Simulation summary

Q: What does DFT-r2SCAN give for an Ag-for-P substitution in MoP (P$\bar{6}$m2, No. 187) (rich limits from the elemental reference phases or the onset of spontaneous vacancy formation, neglecting secondary compound phases) (remark: not checked against measurements)?
A: The solution energy of Ag under Mo-rich conditions, relative to bulk Ag is 2.75 eV and the solution energy of Ag under P-rich conditions, relative to bulk Ag is 4.16 eV.

Q: What does RPBE on rescaled r2SCAN geometries give for P trapped at a vacancy of Nb in NbAl3 (I4/mmm) (P next to 8 Al, including the vacancy's formation, P taken from P2 gas, removed Nb referred to the pure element) (remark: not checked against measurements)?
A: The solution energy without ZPE correction is 1.99 eV and the ΔE$_{sol}$ (with r2SCAN ZPE correction) is 2.02 eV.

Task: estimate the r2SCAN+rVV10 on r2SCAN geometries result for an Ni atom inserted into amorphous HfSiO$_4$ (charge +1, Fermi level at the gap centre, ⟨lowest-energy site⟩ averaged over the simulation cells) (remark: not checked against measurements; a learned potential made the glass).
Answer: heat of solution relative to bulk Ni 0.91 eV and insertion energy relative to an isolated Ni atom -3.94 eV

Q: What does PBEsol on rescaled r2SCAN geometries give for He bound to the Ni vacancy in AlNi$_3$ (Pm$\bar{3}$m, No. 221) (He coordinated by 4 Al and 8 Ni, vacancy formation energy included, He referenced to He gas and removed Ni to elemental Ni) (remark: not checked against measurements; run without spin, though r2SCAN would give the crystal moments)?
A: The solution energy without ZPE correction is 3.66 eV and the ΔE$_{sol}$ (with r2SCAN ZPE correction) is 3.74 eV.

Task: estimate the PBEsol on rescaled r2SCAN geometries result for Cl bound to the C vacancy in W$_2$C (P$\bar{3}$1m, No. 162) (symmetry-distinct C site of lowest energy, 6 Cl–W and 7 Cl–C contacts, vacancy creation included, Cl$_2$ gas and elemental C as reservoirs) (remark: not checked against measurements).
Answer: solution energy without ZPE correction 4.59 eV and ΔE$_{sol}$ (with r2SCAN ZPE correction) 4.63 eV

Q: What does DFT-r2SCAN give for a-SiO$_2$ of ordinary density, built by bond switching, containing one interstitial Co atom (charge +3, Fermi level at the gap centre, ⟨lowest-energy site⟩ averaged over the simulation cells) (remark: not checked against measurements; the glass is a bond-switching model; charge or spin leaves the guest in some cells)?
A: The heat of solution relative to bulk Co is 8.59 eV and the insertion energy relative to an isolated Co atom is 3.96 eV.

Q: What does RPBE on r2SCAN geometries give for a Cr-for-Ni substitution in AlNi (Pm$\bar{3}$m, No. 221) (rich limits from the elemental reference phases or the onset of spontaneous vacancy formation, neglecting secondary compound phases) (remark: not checked against measurements)?
A: The solution energy of Cr under Ni-rich conditions, relative to bulk Cr is 1.61 eV and the solution energy of Cr under Al-rich conditions, relative to bulk Cr is 0.57 eV.

Task: estimate the PBEsol on rescaled r2SCAN geometries result for O bound to the Co vacancy in CoSi$_2$ (Fm$\bar{3}$m, No. 225) (oxygen absorbed from gaseous O$_2$ at a site bordered by 2 Si, counting the cost of creating the vacancy by moving one Co to its elemental phase) (remark: not checked against measurements).
Answer: solution energy without ZPE correction 0.16 eV and ΔE$_{sol}$ (with r2SCAN ZPE correction) 0.18 eV

Q: What does RPBE on r2SCAN geometries give for Ir in an interstitial position in TiC (Fm$\bar{3}$m, No. 225) (remark: not checked against measurements; it pushes an atom of C off its site)?
A: The dissolution energy of Ir, referenced to bulk Ir is 7.30 eV.

Q: What does optB86b-vdW on r2SCAN geometries give for a Hf-for-Ni substitution in Ni$_2$Si (Pnma, No. 62) (most stable of the symmetry-inequivalent sites, chemical-potential limits from the pure elements or the onset of spontaneous vacancies, other compounds neglected) (remark: not checked against measurements)?
A: The solution energy of Hf under Ni-rich conditions, relative to bulk Hf is 0.79 eV and the solution energy of Hf under Si-rich conditions, relative to bulk Hf is -0.02 eV.

Task: estimate the r2SCAN+rVV10 on rescaled r2SCAN geometries result for interstitial C in Ta2N (P-31m) (most stable site, C taken from diamond) (remark: not checked against measurements; the lowest interstitial has a host atom off its site, which may take a high barrier to reach; in the undisturbed crystal it would dissolve less, bind to vacancies more strongly and perhaps move faster).
Answer: solution energy without ZPE correction -0.36 eV

Q: What does DFT-r2SCAN give for Cd in an interstitial position in TaSi$_2$ (P6$_2$22, No. 180) (remark: not checked against measurements; it pushes an atom of Si off its site)?
A: The dissolution energy of Cd, referenced to bulk Cd is 6.23 eV.

Q: What does PBEsol on r2SCAN geometries give for a Co-for-Ir substitution in IrO$_2$ (P4$_2$/mnm, No. 136) (rich limits from the elemental reference phases or the onset of spontaneous vacancy formation, neglecting secondary compound phases) (remark: not checked against measurements)?
A: The solution energy of Co under Ir-rich conditions, relative to bulk Co is -0.36 eV and the solution energy of Co under O-rich conditions, relative to bulk Co is -3.02 eV.

Q: What does RPBE on r2SCAN geometries give for an Os-for-Zr substitution in ZrN (Fm$\bar{3}$m, No. 225) (remark: not checked against measurements)?
A: The solution energy of Os relative to bulk Os and bulk Zr is 5.85 eV.

Task: estimate the DFT-r2SCAN result for interstitial Ga in NiSi2 (Fm-3m) (remark: not checked against measurements; it pushes an atom of Si off its site).
Answer: dissolution energy of Ga, referenced to bulk Ga 4.30 eV

Task: estimate the optB86b-vdW on r2SCAN geometries result for interstitial Sb in RuSi (Pm-3m) (remark: not checked against measurements; it pushes an atom of Si off its site).
Answer: dissolution energy of Sb, referenced to bulk Sb 8.49 eV